Simulation summary

3C-SiC (F-43m), Cr on Si's site, net spin 1 μB at charge +1 and 2 μB at charge 0 by DFT-r2SCAN (remark: such values missed their lab check) -> emission linewidth at 0 K for electron capture by the +1 charge state 0.40 eV
reaction Ir(EtCp)(cod)* + O* → Ir(cyclo[C(CHCH3)CHCHCHCH])(cod)* + OH* on Ir(211) precovered with 7.7 O per nm², 1.82 nm² cell, cod: 1,5-cyclooctadiene by harmonic transition-state theory on optB88-vdW//rev-vdW-DF2 (remark: the same calculation in rev-vdW-DF2 missed its lab check on clean surfaces' barriers; may be too fast, as any rise to the separated fragments isn't counted) -> log10 of the forward rate constant in s⁻¹ at 200 °C, per site at unit coverages 5.8, log10 of the forward rate constant in s⁻¹ at 300 °C, per site at unit coverages 7.1, log10 of the forward rate constant in s⁻¹ at 400 °C, per site at unit coverages 8.1
($\bar{1}$11)-oriented HfF$_{4}$ surface, ligand transfer F* + SiCl2(CH3)2 → Cl* + SiFCl(CH3)2, which hands Cl to a top Hf atom (originally bonded to 6 F), A = 1.78 nm² per surface cell by HSE06-D3(BJ)//r2SCAN+rVV10 (remark: r2SCAN+rVV10 missed its lab check on barriers) -> activation energy from the adsorbed state 0.54 eV, transition state energy with respect to the separated reactants -0.05 eV, reverse activation energy from the adsorbed products 0.44 eV
ferroelectric orthorhombic HfO$_{2}$, carbon–scandium complex (CO–ScHf), charge 0, spin 1/2, on the O site with 3 Hf at a mean 2.10 Å, about C1 symmetry, nucleus: O with 3 Hf at 2.04 to 2.12 Å, 2.65 Å from the atom with the most spin by DFT-HSE06 (remark: this charge is never the stable one; the electron may be partly the host's own) -> smallest-magnitude principal value of the ¹⁷O hyperfine tensor -6.35 MHz, ¹⁷O A-tensor eigenvalue of intermediate magnitude -6.56 MHz, ¹⁷O HFC principal value A$_{ii}$ (greatest in magnitude) -18.8 MHz, core-polarisation term of the isotropic ¹⁷O HFCC 2.85 MHz
dissociation of adsorbed SiHCl$_{3}$ into adsorbed SiHCl$_{2}$ and Cl on the I-covered, Si-terminated Mo$_{3}$Si(110) surface (5.9 I nm⁻²), lateral cell area: 1.35 nm² by harmonic transition-state theory on r2SCAN+rVV10//rev-vdW-DF2 (remark: the same calculation in rev-vdW-DF2 missed its lab check on clean surfaces' barriers; an adsorbed state may be short-lived; the layer rearranges into a higher form than its reference, and a lower one may exist; only an estimate, as no saddle converged) -> base-10 logarithm of the per-site reverse rate constant in s⁻¹ at 300 °C and unit coverages 9.6
Si vacancy near the interface of a HfO$_{2}$/SiO$_{2}$ stack on Si(110), 6.5 Å into the Si from interface 4, the lower (110) face of Si against SiO2, at a site bonded to 4 Si by DFT-HSE06 (remark: one site in one model; a nearby site is lower; a lower state of another sort isn't counted; this method missed its lab check) -> effective Hubbard correlation energy U of the defect at charge +1 0.22 eV, effective Hubbard correlation energy U of the defect at charge 0 0.65 eV, effective Hubbard correlation energy U of the defect at charge -1 0.18 eV
gas-phase oxidative addition Pt(CH3)2(cod) + Cl2 → Pt(CH3)2(cod)Cl2, cod: 1,5-cyclooctadiene by ωB97M-V//ωB97X-D3(BJ) (remark: this method missed its lab check on activation energies) -> ΔH‡(298 K) relative to separated reactants on the singlet surface 103.2 kJ/mol
hydroxylated (0001) surface of hexagonal La$_{2}$O$_{3}$ with 10.0 OH groups per nm², C atom (in C2H3O2; bonded to 2 O and C) of reacted acetic acid (split into C2H3O2 (on La) and H (on O)), 0.83 nm⁻² coverage by r2SCAN ΔSCF on r2SCAN+rVV10 geometries (remark: its lab check passed, but had no case like this; one of several forms of this termination; the surface is metastable, as it has a lower form; other products may be lower; a little less sure, as it converged slowly) -> C 1s BE (vs. E$_{vac}$ of the adsorbate-free surface, one-point calibration to experiment) 292.39 eV